Computed values

Task: estimate the MACE-MPA-0 (machine-learned potential) result for Cu5NiCo (C2/c).
Answer: cell volume per atom 12 Å3/atom

Q: What does r2SCAN give for aluminum-site tin (Sn_Al) (14-fold site) in Al8Cu4Ca (C2/m) (1 of 16 replaced)?
A: The DOS within ~0.4 eV of EF is 0.235 states/eV per atom.

Q: What does HSE06 give for a neutral phosphorus monovacancy (V_P) (next to 3 Ca and 4 Mg) in Mg5CaP4 (P-3m1) (40-atom simulation cell) (remark: doubtful)?
A: The computed widest gap in the density of states around EF is 1.082 eV, the total spin moment per cell is 0.500 Bohr magnetons and the maximum local spin moment is 0.018 Bohr magnetons.

Task: estimate the r2SCAN result for sulfur-site phosphorus (P_S) (next to 2 Ca and 4 Ge) in Ca3GeS4 (Pmm2) (1 of 16 replaced).
Answer: a 3.989 Å, unit-cell parameter b 11.37 Å, c-axis lattice parameter 4.012 Å, average distance from the dopant site to its 6 nearest neighbors 2.721 Å and ΔV/V (per-atom volumes) 0.049 %

Task: estimate the SevenNet-0 (machine-learned potential) result for Ti4CoGe3 (I4/mcm) (remark: without LO-TO splitting).
Answer: highest optical phonon frequency at Γ 284 cm^-1

Task: estimate the PBEsol result for Sn2GaTi6 (P31m).
Answer: a 7.223 Å and c-axis lattice parameter 3.528 Å

Task: estimate the r2SCAN+rVV10 result for a (1 1 0)-oriented surface of Al2CuCo3 (P4mm) (d_slab = 5.9 Å).
Answer: net magnetic moment μ 0.8 μ_B/atom

Task: estimate the N12-SX result for a (11-20)-oriented surface of Cd2RaP2 (P-3m1) (d_slab = 4.4 Å).
Answer: electron affinity 2.3 eV

Task: estimate the PBEsol result for CsCl-type AlPd.
Answer: DOS within ~0.4 eV of EF 0.320 states/eV per atom

Task: estimate the HSE06 result for gallium-site cadmium (Cd_Ga) (14-fold site) in Ga4PtRu3 (R-3m) (1 of 16 replaced).
Answer: substitution energy E_sub 1.9 eV

Q: What does PBEsol give for a (0 0 1)-oriented surface of Sn4Ag2Au (C2/m) (d_slab = 16.6 Å)?
A: The specific surface energy is 0.7 J/m2.

Task: estimate the HSE12s result for a (1 0 0)-oriented surface of HgAg2GeTe4 (I-42m) (d_slab = 15.8 Å).
Answer: computed band-gap energy 1.0 eV

Task: estimate the r2SCAN+rVV10 result for Pb substituting for Si (4-fold site) in La2Au4GaSi3 (P-4m2) (1 in 12).
Answer: substitution energy E_sub 0.6 eV

Task: estimate the PET-MAD-S 1.6 (machine-learned potential) result for In3Mg2 (R-3m).
Answer: enthalpy of formation -0.1 eV/atom

Task: estimate the HSEsol+SOC result for a (0 1 0)-oriented surface of ordered LaGa0.5Al2.5 (Amm2) (d_slab = 9.9 Å).
Answer: work function Φ 3.5 eV

Task: estimate the PBEsol result for iron-site ruthenium (Ru_Fe) (site 1 of 2) in NiIr7Fe4 (P-3m1) (6.25% Ru doping).
Answer: DOS within ~0.4 eV of EF 1.151 states/eV per atom, spin polarization near the Fermi level 6.64 % and maximum local spin moment 2.353 Bohr magnetons